Computed values

DFT (r2SCAN) predicts that PtF4 (space group Fdd2) has a mean Bader basin volume (Pt) of 12.3 Å³ and a mean Bader basin volume (F) of 12.8 Å³.

DFT (r2SCAN) gives Ge2 Ni1 Sr1 (space group R3̄m) an interband ε2 (0.5 eV) of 16, an interband ε2 (0.75 eV) of 19, an interband ε2 (1 eV) of 13, an interband ε2 (1.25 eV) of 13, an interband ε2 (1.5 eV) of 16 and an interband ε2 (2 eV) of 11.